DFT results

formula	space group	system	theory	remark	result
orthorhombic yttrium tantalum silicide (YTaSi2)	Pmc21	-	r2SCAN meta-GGA	-	lattice constant a 3.805 Å; lattice constant b 5.345 Å; lattice constant c 7.003 Å; density 7.601 g/cm³; mean distance to the nearest neighbour 2.579 Å; mean distance from Si to its 2 nearest neighbours 2.426 Å
CuAu-ordered GaInSb2	-	superlattice, 1/1 stacking	optB86b-vdW	doubtful	elastic Debye temperature 206.7 K
NiV2	Fm-3m	-	DFT (PBEsol)	-	energy of formation 0.50 eV/atom
monoclinic SnGeSeS	Cm	superlattice, 4/4 stacking	DFT (PBEsol)	-	density 5.357 g/cm³; mean distance to the nearest neighbour 2.591 Å; lattice constant a 5.742 Å; lattice constant b 5.695 Å; lattice constant c 22.99 Å; β of the conventional cell 94.05 °
monoclinic GaInSeS	Pm	superlattice, 3/3 stacking	PET-OMAD-S (machine-learned potential)	-	energy of formation -0.50 eV/atom
monoclinic Co2Sb2PS	Pm	-	DFT-LDA	-	volume 16.1 Å³/atom
Ir4NiCu3	P2	-	r2SCAN meta-GGA	-	density of states within about 0.4 eV of the Fermi level 1.054 states/eV per atom
VW	Pm-3m	1 + 1 superlattice	DFT (PBE)	-	density 13.31 g/cm³; mean distance to the nearest neighbour 2.670 Å; lattice constant a 3.083 Å; mean distance from V to its 8 nearest neighbours 2.670 Å; mean distance from W to its 8 nearest neighbours 2.670 Å